Si: silicon with 1 P added and 3 Si removed, in charge state −1, structure fa15a6 by PBEsol → energy from the start 0.48 eV